DFT results

1. amorphous mixed oxide of indium, gallium and zinc in the atomic proportions 2:3:1, O atom (neighbours Zn at 1.93 Å (which has 4 O), Ga at 2.01 Å (5 O), Ga at 2.09 Å (5 O), In at 2.16 Å (5 O); 2.53 Å from the defect) at an O vacancy holding one H (charge +1; as H on metal; the missing O was bonded to 2 In, 1 Ga and 1 Zn; nearest metals Ga at 2.1 Å, In at 2.2 Å, Zn at 2.3 Å, In at 2.9 Å and Ga at 3.5 Å): LAK on r²SCAN geometries (remark: such values missed their lab check; a learned potential made the glass) quadrupole coupling C_Q of ¹⁷O 1.96 MHz, field-gradient asymmetry η 0.66
2. the reaction SiH2Cl2* → SiH2Cl* + Cl* on Si-terminated C54-TiSi2(111) precovered with 5.9 I per nm², 1.36 nm² cell: optB88-vdW//rev-vdW-DF2 (remark: the same calculation in rev-vdW-DF2 missed its lab check on clean surfaces' barriers; the layer has a lower arrangement that the search missed; the surface itself rearranges; counts from the reactant's rearranged layer; the saddle is mainly another motion than the bond's breaking; it binds differently on the clean surface; the clean surface's value is doubtful) energy of the transition state less that on the clean surface, both relative to the gas 1.17 eV
3. dissociation step *CHCCO → *CHC + *CO on the (100) facet of Rh: RPBE//rev-vdW-DF2 (remark: not checked against measurements) reaction energy (each species adsorbed separately) -0.92 eV
4. AlSb:C (F-43m, N_C = 2.7×10²⁰ cm⁻³, 1.56% of Sb sites), periodically repeated neutral impurity, at the pure host's r2SCAN+rVV10 lattice constants, SOC not included: DFT (r2SCAN) (remark: not checked against measurements) energy of the conduction valley at L relative to the band edge (undoped host) 0.229 eV, change on doping in the energy of the conduction valley at L relative to the band edge 0.048 eV, energy of the conduction valley at Γ relative to the band edge (undoped host) 0.626 eV, change on doping in the energy of the conduction valley at Γ relative to the band edge 0.077 eV
5. amorphous ternary oxide containing gallium and zinc in a mole ratio of 1 to 5, O atom (bonded to 4 Zn; 3.36 Å from the defect) at an O vacancy holding one H (charge +1; as H on metal; the missing O was bonded to 1 Ga and 3 Zn; nearest metals Zn at 1.9 Å, Ga at 2.0 Å, Zn at 2.0 Å, Zn at 2.4 Å and Zn at 3.1 Å): DFT (r2SCAN) (remark: such values missed their lab check; a learned potential made the glass) quadrupole coupling C_Q of ¹⁷O -1.20 MHz, field-gradient asymmetry η 0.75
6. amorphous ternary oxide containing indium and zinc in a mole ratio of 1 to 3, O atom (neighbours Zn at 1.96 Å (which has 4 O), Zn at 2.00 Å (5 O), In at 2.10 Å (5 O), In at 2.47 Å (6 O)), pristine, quenched model 7, 1 eV broadening, energies calibrated against the measured ZnO peak: r²SCAN with a full core hole (remark: not checked against measurements; a learned potential made the glass) peak cross-section of the O K-edge absorption (1st of 2 peaks) 1.11 Mb, peak cross-section of the O K-edge absorption (2nd of 2 peaks) 0.43 Mb
7. GaAs(110) (clean surface), Ti atom (in C6H18N3Ti; bonded to 3 N, and to As of the surface) of the adsorbed product of the step Ti(NMe2)4 → Ti(NMe2)3* + NMe2*, coverage 0.74 × 10¹⁴ cm⁻²: r²SCAN ΔSCF on r²SCAN+rVV10 geometries (remark: its lab check passed, but had no case like this; its calibration, in a metal, may not carry over; the product may have lower forms; less sure, as electrons probably drifted into a level that the hole pulls down; less sure for a transition metal in a compound) core-level Ti 2p3/2 binding energy (from the vacuum level of the adsorbate-free surface, calibrated to one measured line) 460.69 eV
8. aqueous conversion of [Y(C6H6O7)(H2O)5]⁺ (square antiprismatic, singlet, ligand bound by 1 alcohol OH and 2 carboxyl O, protonated at carboxyl O and coordinated alcohol O) to [Y(C6H6O7)(H2O)6]⁺ (square antiprismatic, singlet, ligand bound by 2 carboxyl O, protonated at alcohol O and carboxyl O), balanced by liquid water; ligand, in any protonation state: citrate: PBE0-D3(BJ)/SMD//B3LYP-D4 with no outer waters (remark: not checked against measurements) standard Gibbs energy change at 25 °C 9.0 kJ/mol
9. Ga$_{2}$O$_{3}$ in the amorphous phase, O atom (bonded to 3 Ga; 2.91 Å from the defect) at an O vacancy (charge +2; the missing O was bonded to 3 Ga; nearest metals Ga at 1.8 Å, Ga at 2.1 Å, Ga at 2.4 Å, Ga at 2.8 Å and Ga at 3.3 Å): DFT (r2SCAN) (remark: not checked against measurements; a learned potential made the glass; the structure isn't a minimum in HSE06; includes a lasting rearrangement of the glass; without the cell's charged background, about 0.2 eV higher per unit of positive charge; with the core hole its sign may differ) initial-state O 1s binding-energy shift (relative to its element's mean in the defect-free film) -0.04 eV, initial-state O 1s binding-energy shift (relative to the same atom without the defect) -0.03 eV
10. sapphire (aluminum(III) oxide), complex of C incorporated on the Al sublattice and H in an interstitial position, lowest-energy configuration for each charge state: DFT (r2SCAN) (remark: depends on the cell's size; not checked against measurements) lowest principal value of the elastic dipole (positive if it expands the crystal) (charge +2, Fermi level at the valence band top) -2.1 eV, middle principal value of the elastic dipole (positive if it expands the crystal) (charge +2, Fermi level at the valence band top) 1.3 eV, highest principal value of the elastic dipole (positive if it expands the crystal) (charge +2, Fermi level at the valence band top) 33.4 eV
11. substitutional nitrogen impurity (N_O) in an amorphous oxide of Ga and Zn in the atomic ratio 1:2: DD-PBE0 (remark: a learned potential made the glass; not checked against measurements, and a related check on crystals missed; a single hole may be bound too weakly) standard deviation over sites of the transition level (+1/0) 0.42 eV, standard deviation over sites of the transition level (0/-1) 0.36 eV, standard deviation over sites of the transition level above valence band (+1/0) 0.43 eV, standard deviation over sites of the transition level above valence band (0/-1) 0.39 eV
12. Sc+V co-substituted HfO$_{2}$ with the tetragonal P42/nmc structure (cation-site fractions: 9.38% Sc, 9.38% V), fully relaxed Hf$_{26}$Sc$_{3}$V$_{3}$O$_{64}$ supercell, one special quasi-random structure: r²SCAN+rVV10 (remark: not checked against measurements; the tetragonal cell is distorted, and is tetragonal only on average; the cell is held, and may deform if free) mean optical permittivity 4.95